DFT results

When Ca$_7$Mg$_5$Te$_4$O$_{24}$ (P$\bar{4}$) is calculated with r2SCAN, the high-frequency dielectric constant ε$_∞$ is 3.43, the min ω$_{opt}$(Γ) is -60 cm^-1 and the highest zone-centre phonon wavenumber with the longitudinal-optical (LO) correction is 810 cm^-1.

When B2 NiGa (Pm-3m) is calculated with PBEsol, the mean linear thermal expansion coefficient at 300 K (full QHA, PBEsol) is 20.0 ppm/°C and the proportion of the expansion from γ > 0 modes offset by γ < 0 modes at 300 K in PBEsol is 0.0 %. As measured, it has a linear thermal expansion coefficient of 15.7 10⁻⁶/K (293 K, provisional recommended values).

When LiBaP (P6$_3$/mmc) (temperature: 300) is calculated with Boltzmann equation in PET-MAD, on a structure that the potential relaxed and DFT didn't, the orientationally averaged κ$_{ph}$ at T = 300 K from the BTE with MLIP force constants is 3.57 W/m-K, the κ$_{ph}$ at 300 K along the most thermally conductive direction, from the BTE using a machine learning potential (MLP) is 3.61 W/m-K, the lattice thermal conductivity along the least conductive direction at 300 K (BTE, machine-learned potential) is 3.55 W/m-K, the lattice thermal conductivity anisotropy ratio κ$_{max}$/κ$_{min}$ at 300 K (BTE, machine-learned potential) is 1.02, the average lattice thermal conductivity without isotope scattering at 300 K from the Boltzmann transport equation with a machine-learned interatomic potential is 3.60 W/m-K and the mode-averaged relative phonon linewidth ⟨Γ/ω⟩ (MLFF + BTE, 300 K) is 2.6 %.

When NaPdSi (P4/nmm) is calculated with r2SCAN, the density ρ is 4.36 g/cm3, the formation energy ΔE$_{cp}$ relative to the most competing phases is 53 meV per atom, the cohesive energy (E$_{coh}$) is 3.67 eV atom⁻¹ and the N(E$_F$) is 0.28 per eV per atom.

We ran derived from r²SCAN and from harmonic phonons (PBEsol) on PuCo$_3$B$_2$ (P6/mmm) and found that its volumetric heat capacity at 298 K (PBEsol, harmonic approximation) is 3.15 MJ/(m³·K).

When KAg$_3$O$_2$ (Ima2) (temperature: 300) is calculated with Boltzmann equation in r²SCAN, the orientation-averaged phonon thermal conductivity at 300 K from r²SCAN Boltzmann transport calculations is 1.53 W/m-K.

We ran r2SCAN on ZnAl2Se4 (I-4) and found that its density ρ is 4.27 g/cm3, its formation energy ΔE$_{cp}$ relative to the most competing phases is -30 meV per atom and its cohesive energy (E$_{coh}$) is 3.67 eV atom⁻¹. In experiments on it, the density is 4.37 g/cm³ (chalcopyrite type).

We ran r²SCAN+rVV10 on Rb$_6$HgSe$_4$ (P6$_3$mc) and found that its density ρ is 4.23 g/cm3, its formation energy ΔE$_{cp}$ relative to the most competing phases is -34 meV per atom and its cohesive energy (E$_{coh}$) is 2.68 eV atom⁻¹. Experiment gives Rb6HgSe4 (P63mc) a density of 4.192 g/cm³ (hexagonal, X-ray density).

We ran PBEsol, quasi-harmonic to first order on Pt$_3$Ga$_7$ (Im$\bar{3}$m) and found that its direction-averaged linear CTE at 300 K from PBEsol is 10.7 ppm/°C, its PBEsol mean coefficient of linear thermal expansion (CLTE) between 300 and 1000 K is 11.1 ppm/°C, its mode-averaged Grüneisen parameter at 300 K calculated with the PBEsol functional is 1.71 and its PBEsol temperature derivative of pressure at constant volume at 300 K is 4.06 MPa/K.

We ran PBEsol on LiCa2PtN2 (Pmmm) and found that its formation energy from the elements is -0.7 eV atom⁻¹.

We ran r²SCAN+rVV10 on ThRhBi (Pnma) and found that its total magnetic moment per atom is 0.0 μB/atom.

When KLiBe2F6 (P-1) is calculated with r²SCAN+rVV10, the volume is 17 Å^3/atom.